Simulation summary

| Compound | Space group | Theory | Imaginary part of the dielectric constant due to interband transitions at 0.5 eV | Imaginary part of the dielectric constant due to interband transitions at 0.75 eV | Imaginary part of the dielectric constant due to interband transitions at 1 eV | Imaginary part of the dielectric constant due to interband transitions at 1.25 eV | Imaginary part of the dielectric constant due to interband transitions at 1.5 eV | Imaginary part of the dielectric constant due to interband transitions at 2 eV |
|---|---|---|---|---|---|---|---|---|
| BaMn2Sn2 | No. 139 | DFT-r2SCAN | 16 | 12 | 12 | 13 | 18 | 19 |